compound; case; functional; remark; result
a-InGaZnO (In:Ga:Zn = 2:1:2) with one O atom replaced by N; parent site O, CN = 3: Ga (1.90 Å), In (2.04 Å), In (2.11 Å); DFT-HSE06; "a learned potential made the glass; not checked against measurements, and a related check on crystals missed; a single hole may be bound too weakly; one site in one model"; effective correlation energy U_eff -0.56 eV
tetragonal (P42/nmc) ZrO2 with In on 6.25% of the cation sites and compensating vacancies on 1.56% of the O sites; clamped to the polar phase's (111) plane at -2% biaxial strain, in its own lowest orientation, one quasi-random Zr30In2O63 cell; DFT (LDA); "the same calculation in r2SCAN+rVV10 missed its lab check; linear only in small fields"; "⟨ε^S⟩, static relative permittivity 38.7; clamped static out-of-plane κ for a fourfold axis about 55° to the film normal 49.4; minimum principal static dielectric constant (clamped, constant strain) 21.1; middle principal static relative permittivity at fixed strain 35.4; largest principal static dielectric constant at fixed strain 59.8"
conversion of adsorbed NH2 and adsorbed oxygen into adsorbed NH and adsorbed OH on Mo(111); -; rev-vdW-DF2; this method missed its lab check; E_act vs. separately adsorbed reactants 0.78 eV
gas-phase reaction TaH5 + HF → TaH4F + H2; -; PBE0-D3(BJ); -; "ΔH(298 K) of reaction -215.4 kJ mol⁻¹; entropy of reaction at 298 K and 1 bar -15 J/(mol K)"
amorphous Al2O3 surface at a coverage of 7.2 F atoms per nm²; "C atom (bonded to 3 H and Al; one of 2 alike) of intact adsorbed AlMe3, at a coverage of 0.90/nm²"; PBEsol ΔSCF on r2SCAN+rVV10 geometries; "its lab check passed, but had no case like this; one small patch, and a learned potential made the glass; the surface is metastable, as it has a lower form; partly dissociated, with a bond stretched by over 18%; at best metastable, as a reacted form is lower; a bond of the surface opens"; C 1s core-level binding energy (CLBE, from the surface's pre-adsorption vacuum level, aligned to one measured peak) 289.82 eV
Al in place of one Mo atom 0.6 Å below the Si-terminated Mo3Si(110) surface; -; rev-vdW-DF2; this method missed its lab check on pure metals; "E_sub (Al replacing Mo, solid Al and Mo as references) 0.17 eV; segregation energy relative to the equivalent site 4.1 Å below the surface (negative if this site is favored) -0.58 eV"
non-crystalline In-Zn oxide of metal composition In:Zn = 1:2; "Zn atom (bonded to 4 O; 3.13 Å from the defect) at an O vacancy (charge +2; the missing O was bonded to 4 In; nearest metals In at 2.1 Å, In at 2.2 Å, In at 2.4 Å, In at 2.8 Å and Zn at 3.0 Å)"; LAK on r2SCAN geometries; "such values missed their lab check; a learned potential made the glass; includes a lasting rearrangement of the glass; the sign means little, as η is near 1"; zinc-67 quadrupolar coupling C_Q -12.5 MHz
surface reaction C2H2_ads → CHC_ads + H_ads on single-crystal Pt(111); -; harmonic transition-state theory on rev-vdW-DF2; this method missed its lab check on barriers; "log₁₀ of the forward rate constant kf (s⁻¹) at 200 °C 0.9; log₁₀ of the forward rate constant kf (s⁻¹) at 300 °C 3.1; log₁₀ of the forward rate constant kf (s⁻¹) at 400 °C 4.7; lg(k_rev/s⁻¹) at 300 °C, site-normalised, unit coverages 6.9; log10 of the reaction probability per incident gas molecule at 300 °C 0.0"
amorphous 2:1:1 indium-gallium-zinc oxide; "In atom (bonded to 5 O; 3.36 Å from the defect) at interstitial H (charge +1; as a hydroxyl; nearest metals Zn at 2.3 Å, In at 2.6 Å, In at 2.7 Å, In at 2.9 Å and In at 2.9 Å)"; HSE06 on r2SCAN geometries; "such values missed their lab check, which had only other elements; a learned potential made the glass; the sign means little, as η is near 1"; indium-115 quadrupolar coupling C_Q -159 MHz
the gas-phase dissociative ionization e⁻ + Ga(hfac) → Ga + hfac⁺ (rearranged) + 2 e⁻; hfac: hexafluoroacetylacetonato; PBE0-D3(BJ)//ωB97X-D3(BJ); not checked against measurements; reaction threshold energy from thermochemistry at 0 K 14.60 eV
the gas-phase dissociative electron attachment e⁻ + V(OiPr) → V⁻ + OiPr; -; r2SCAN-D4//ωB97X-D3(BJ); not checked against measurements; reaction threshold energy from thermochemistry at 0 K 3.53 eV
gas-phase dissociative ionization e⁻ + AlH2(NHMe) → AlH(NHMe)⁺ + H + 2 e⁻; -; r2SCAN-D4//ωB97X-D3(BJ); not checked against measurements; reaction threshold energy from thermochemistry at 0 K 10.38 eV